Simulation summary

compound  functional  remark  result
Fe monomer at a close-packed step on Ir(100)  r2SCAN+rVV10  this method missed its lab check on barriers  hopping barrier on the upper terrace 1.068 eV; hopping barrier along the step's foot 0.774 eV; barrier for descending the step by a hop, from its upper edge 1.362 eV; Ehrlich-Schwoebel barrier by a hop (descent saddle less terrace saddle) 0.408 eV; barrier for descending the step by exchange, from its upper edge 1.662 eV; Ehrlich-Schwoebel barrier by exchange (descent saddle less terrace saddle) 0.708 eV
single adatom of Pt at a step of type A (square microfacet) on Os(0001)  r2SCAN+rVV10  this method missed its lab check on barriers  hopping barrier on the upper terrace 0.418 eV; hopping barrier along the step's foot 0.982 eV; barrier for descending the step by a hop, from its upper edge 0.431 eV; Ehrlich-Schwoebel barrier by a hop (descent saddle less terrace saddle) -0.314 eV
a single Ta adatom at a close-packed step of V(110)  GGA-PBEsol  the same calculation in r2SCAN+rVV10 missed its lab check on barriers; the adatom is metastable, as it's lower once it enters or rearranges the surface  hopping barrier on the upper terrace 0.200 eV; hopping barrier along the step's foot 0.257 eV; barrier for descending the step by a hop, from its upper edge 1.571 eV; Ehrlich-Schwoebel barrier by a hop (descent saddle less terrace saddle) 1.393 eV; barrier for descending the step by exchange, from its upper edge 0.073 eV; Ehrlich-Schwoebel barrier by exchange (descent saddle less terrace saddle) -0.105 eV
Co monomer at a close-packed step on Rh(100)  RPBE  the same calculation in r2SCAN+rVV10 missed its lab check on barriers  hopping barrier on the upper terrace 0.808 eV; hopping barrier along the step's foot 0.653 eV; barrier for descending the step by a hop, from its upper edge 1.013 eV; Ehrlich-Schwoebel barrier by a hop (descent saddle less terrace saddle) 0.322 eV; barrier for descending the step by exchange, from its upper edge 0.871 eV; Ehrlich-Schwoebel barrier by exchange (descent saddle less terrace saddle) 0.180 eV
a single Sn adatom at a close-packed step of Ag(100)  RPBE  the same calculation in r2SCAN+rVV10 missed its lab check on barriers  hopping barrier on the upper terrace 0.561 eV; hopping barrier along the step's foot 0.288 eV; barrier for descending the step by a hop, from its upper edge 0.837 eV; Ehrlich-Schwoebel barrier by a hop (descent saddle less terrace saddle) 0.303 eV; barrier for descending the step by exchange, from its upper edge 0.258 eV; Ehrlich-Schwoebel barrier by exchange (descent saddle less terrace saddle) -0.275 eV
adsorbed Sn monomer at a type-B step (triangular microfacet) on Pd(111)  r2SCAN+rVV10  this method missed its lab check on barriers; the slab's magnetism may be an artefact  hopping barrier on the upper terrace 0.143 eV; hopping barrier along the step's foot 0.475 eV; barrier for descending the step by a hop, from its upper edge 0.712 eV; Ehrlich-Schwoebel barrier by a hop (descent saddle less terrace saddle) 0.657 eV; barrier for descending the step by exchange, from its upper edge 0.212 eV; Ehrlich-Schwoebel barrier by exchange (descent saddle less terrace saddle) 0.157 eV